Simulation summary

With MACE-MPA-0 (machine-learned potential), we obtain for HgAsP (space group R3m) (remark: doubtful: it relaxed to a cell whose proportions differ from the given one's by over 8%) an incompressibility of 24 GPa.
With CHGNet 0.3.0 (machine-learned potential), we obtain for CaC2-type barium dioxide (+1.5% uniaxial strain along [110]) an energy relative to the unstrained structure of 1.129 meV atom⁻¹ and an axial stress under uniaxial loading (tensile positive) of 1.334 GPa.
Calculations on NaAlS₂ (space group No. 15) with MACE-MPA-0 (machine-learned potential) yield an average volume per atom of 22 Å³ per atom.
Calculations on BaNi₃Li₂ (space group No. 191) with PBEsol yield an average DOS within approximately ±0.2 eV of the Fermi level of 0.461 states/eV per atom, a Hill shear modulus of 25.79 GPa, a VRH Young's modulus of 68.25 GPa, a c11 of 112.5 GPa, a c12 of 51.30 GPa and a c13 of 34.34 GPa.